DFT (r2SCAN) run on α-quartz SiO2 (P3221), (0001) surface, 5.5 Å film finished: avg. NN distance r_NN = 1.567 Å, height difference between the highest and lowest nuclei in the film = 4.515 Å, minimum interatomic distance = 1.514 Å
DFT (PBEsol) run on Si2CGe (P3m1), (11-20) surface, 8.5 Å film finished: avg. NN distance r_NN = 2.003 Å, height difference between the highest and lowest nuclei in the film = 8.307 Å, minimum interatomic distance = 1.820 Å
DFT (PBEsol) run on Bi2Se (P-3m1), (10-10) surface, 10.8 Å film finished: avg. NN distance r_NN = 2.902 Å, height difference between the highest and lowest nuclei in the film = 10.33 Å, minimum interatomic distance = 2.699 Å
DFT (PBEsol) run on WNi (P4/mmm), (110) facet, d_slab = 5.6 Å finished: avg. NN distance r_NN = 2.547 Å, height difference between the highest and lowest nuclei in the film = 3.645 Å, minimum interatomic distance = 2.519 Å
DFT (PBE) run on GeSc2Se2Te2 (Imm2), (100) surface, 8.6 Å film finished: avg. NN distance r_NN = 2.678 Å, height difference between the highest and lowest nuclei in the film = 6.978 Å, minimum interatomic distance = 2.541 Å
DFT (PBEsol) run on sodium zinc antimonide, (100) thin film, ≈11 Å thick, Na → In substitution at the outermost Na sites finished: avg. NN distance r_NN = 2.821 Å, vertical distance between the top and bottom atoms = 9.421 Å, separation between a replacement atom and the closest atom in the rest of the thin film = 3.054 Å
DFT (r2SCAN) run on SnPb₂SeTe₂ (Imm2), (100) facet, d_slab = 8.9 Å finished: avg. NN distance r_NN = 2.907 Å, height difference between the highest and lowest nuclei in the film = 6.909 Å, minimum interatomic distance = 2.735 Å
DFT (PBEsol) run on nickel disilicide, (111) thin film, ≈12 Å thick, Si → V substitution at the outermost Si sites finished: avg. NN distance r_NN = 2.299 Å, vertical distance between the top and bottom atoms = 10.84 Å, separation between a replacement atom and the closest atom in the rest of the thin film = 2.358 Å